First-principles data

CaO2(001) (space group #71), thickness t = 6.8 Å
functional: GGA-PBEsol
VBM depth below vacuum: 3.65 eV

Ba2La4As3N2 (space group I4/mmm), (101) surface, 14.3 Å film
functional: r2SCAN+SOC
remark: doubtful: it includes the strain energy of another functional's geometry
γ_surf: 0.70 J/m²

Bi2Sb4SeTe8 (space group #8), nanosheet, 1 monolayer
functional: rVV10
remark: doubtful
VBM depth below vacuum: 5.27 eV

Mn2AuS4 (space group #227), neutral Mn_Au defect, 28-site supercell
functional: r²SCAN
DOS within ~0.4 eV of E_F: 0.392 states/eV per atom
spin polarization around the Fermi energy: 96.41 %
M_tot per cell: 34 μB
maximum atom-resolved spin moment: 4.201 μB

Bi4Sb2Se4Te5 (space group #1), Si_Sb defect (next to 4 Se and 2 Te), 1 out of 4
functional: r2SCAN+D3(BJ)
lattice constant a: 4.222 Å
lattice constant b: 10.50 Å
c: 11.14 Å
mean dopant-site bond length (CN = 6): 2.827 Å
per-atom volume change ΔV/V_0: -1.751 %

pyrochlore Y2Ir2O7, Se_O defect (next to 2 Ir), 1 out of 28
functional: GGA-PBEsol
energy of substitution: 4.57 eV

MnAl (space group Pm-3m), Bi substituting for Mn, 1 in 16
functional: r2SCAN+rVV10
DOS within ~0.4 eV of E_F: 0.525 states/eV per atom
spin polarization around the Fermi energy: -43.96 %
maximum atom-resolved spin moment: 3.497 μB

Y4PtAl3 (space group #25), neutral V_Pt defect, supercell size: 32 atoms, reference: pure elements
functional: SevenNet-0 (machine-learned potential)
defect formation energy: 3.05 eV

Ti2CoIn(100) (space group #12), thickness t = 12.3 Å
functional: r²SCAN
γ_surf: 1.73 J/m²

HfPt8 (space group I4/mmm), (100) surface, 12.6 Å film
functional: PET-MAD-S 1.6 (machine-learned potential)
γ_surf: 2.22 J/m²

Ti3Ga (space group #221)
functional: HSE
DOS within ~0.2 eV of E_F: 0.738 states/eV per atom

MnAu3(0001) (space group #194), thickness t = 11.7 Å
functional: LDA (VWN)
remark: not the ground state
magnetic moment per atom: 1.12 μ_B/atom

CaAu6Si2 (space group #123), neutral V_Si defect, 36-site supercell
functional: optB88-vdW
DOS within ~0.4 eV of E_F: 0.326 states/eV per atom

Mo2Al (space group #164)
functional: v2-sregTM
DOS within ~0.2 eV of E_F: 0.498 states/eV per atom
average band velocity magnitude at E_F: 5.961 10⁵ m/s

In3Ga3N2As4 (space group #8), P_N defect, 1 out of 6
functional: DFT-LDA
remark: doubtful: it includes the strain energy of another functional's geometry
energy of substitution: -0.20 eV

TaWMo2N4 (space group C2), neutral Mo vacancy (site 1 of 2), 24-atom cell, from the pure elements
functional: SOGGA
remark: doubtful: it includes the strain energy of another functional's geometry
defect formation energy: -0.65 eV

Ti2VC2 (space group C2/m), (001) surface, 16.6 Å film
functional: PET-OMAD-S (machine-learned potential)
γ_surf: 2.41 J/m²

Mg2HgS3(010) (space group #43), thickness t = 18.2 Å
functional: r²SCAN
VBM depth below vacuum: 6.51 eV

MgCdSSe(100) (space group #31), thickness t = 10.4 Å
functional: BLYP
VBM depth below vacuum: 5.78 eV

L12 NbRu3 (space group Pm-3m), Cd substituting for Ru, 1 in 24
functional: GGA-PBEsol
remark: doubtful
energy of substitution: 0.65 eV

UCu2Ge2 (space group I4/mmm), (100) surface, 6.0 Å film
functional: PBEsol+SOC
magnetic moment per atom: 0.50 μ_B/atom

Pt2Al3 (space group #164), Na_Al defect (6-fold site), 1 out of 18
functional: r2SCAN-L
DOS within ~0.4 eV of E_F: 0.215 states/eV per atom

ZnPb3S4 (space group #221)
functional: HSE
computed VBM–CBM gap: 0.00 eV

BaTiO3(001) (space group #11), thickness t = 12.6 Å
functional: r²SCAN
γ_surf: 0.40 J/m²

ZrNbCN (space group #99), Hf_Nb defect (next to 1 C and 5 N), 25% Hf doping
functional: HSE
DOS within ~0.4 eV of E_F: 0.268 states/eV per atom

Ca3Mg2Ag (space group #12), neutral B_i defect, supercell size: 36 atoms, reference: pure elements
functional: GGA-PBEsol
defect formation energy: 1.35 eV

Sr2Zn2Sb2O (space group #194), neutral V_Sr defect (3-fold site), 42-site supercell
functional: B1WC
remark: doubtful: a hybrid seldom loses a moment, so this one has probably kept a false state from its start
computed largest E_g near the Fermi energy: 0.852 eV
computed energy of the lowest unoccupied state relative to the highest occupied state: 0.000 eV
M_tot per cell: 0.000 μB
maximum atom-resolved spin moment: 0.000 μB

Si8C7Ge (space group F-43m), neutral C-on-Si antisite (4-fold site), 64-atom cell, from the pure elements
functional: MACE-MPA-0 (machine-learned potential)
defect formation energy: 4.24 eV

WRu3Al2, (110) film, about 8 Å thick ({110} on the underlying cubic axes)
functional: HSE
vacuum work function: 4.93 eV

BaSn2Te3 (space group P-1), (010) surface, 7.0 Å film
functional: r²SCAN
VBM depth below vacuum: 5.19 eV

LaRhIn2(001) (space group #63), thickness t = 7.9 Å
functional: r²SCAN
DOS within ~0.2 eV of E_F: 0.640 states/eV per atom

Cd3Zn2SeTe4(010) (space group #44), thickness t = 6.6 Å
functional: HSE
mean nearest-neighbour distance: 2.660 Å
film thickness (nucleus to nucleus): 4.989 Å
minimum nearest-neighbour distance: 2.497 Å